compound; system; theory; remark; result
amorphous SiO2 with 4.1 OH per nm²; "tetrakis(dimethylamido)hafnium adsorbed on a full inhibitor layer of 2,2,6,6-tetramethyl-3,5-heptanedione (enol) (bound by Hthd + OH* → C11H19O2* + H2O; 1.4 per nm²), less one molecule per cell,, 1.45 nm² cell"; transition-state theory on r²SCAN+rVV10; "not checked against measurements; one patch of a glass that a learned potential made; the slab has a lower form; with estimated vibrations"; "Arrhenius activation energy of molecular desorption (250 °C) 1.07 eV; log10 of the prefactor of molecular desorption in s⁻¹ (250 °C) 22.3; log10 of the rate constant of molecular desorption in s⁻¹ (150 °C) 9.5; log10 of the rate constant of molecular desorption in s⁻¹ (250 °C) 12.0"
bare Mo(110); "MoOF4 adsorbed on a full inhibitor layer of bis(dimethylamino)dimethylsilane (bound by SiMe2(NMe2)2 → SiC6H17N2* + ½ H2; 2.0 per nm²), 1.54 nm² cell"; transition-state theory on optB88-vdW//r²SCAN+rVV10; "not checked against measurements; the inhibitors move aside, over an unknown barrier; with estimated vibrations"; "Arrhenius activation energy of molecular desorption (400 °C) 3.45 eV; log10 of the rate constant of molecular desorption in s⁻¹ (250 °C) -16.1; log10 of the rate constant of molecular desorption in s⁻¹ (400 °C) -8.6; log10 of the rate constant of molecular desorption in s⁻¹ (550 °C) -3.9"
clean Cu(111); "HfCl4 adsorbed on a full inhibitor layer of diethyl sulfide (bound by Et2S → C4H9S* + ½ H2; 2.7 per nm²), 1.48 nm² cell"; transition-state theory on optB88-vdW//r²SCAN+rVV10; "not checked against measurements; the inhibitors move aside, over an unknown barrier; with estimated vibrations"; "Arrhenius activation energy of molecular desorption (250 °C) 0.78 eV; log10 of the rate constant of molecular desorption in s⁻¹ (150 °C) 7.5; log10 of the rate constant of molecular desorption in s⁻¹ (250 °C) 9.3; log10 of the rate constant of molecular desorption in s⁻¹ (350 °C) 10.5"
NH₂/NH-terminated amorphous Si₃N₄ (4.3 NH₂/nm², 4.3 NH/nm²); BCl3 adsorbed, 1.16 nm² cell; transition-state theory on HSE06-D3(BJ)//r²SCAN+rVV10; "not checked against measurements; includes a surface proton's move; one patch of a glass that a learned potential made; the slab has a lower form"; "Arrhenius activation energy of molecular desorption (250 °C) 1.87 eV; log10 of the rate constant of molecular desorption in s⁻¹ (150 °C) -4.8; log10 of the rate constant of molecular desorption in s⁻¹ (250 °C) -0.6; log10 of the rate constant of molecular desorption in s⁻¹ (350 °C) 2.3; log10 of the rate constant of molecular desorption in s⁻¹ (450 °C) 4.4"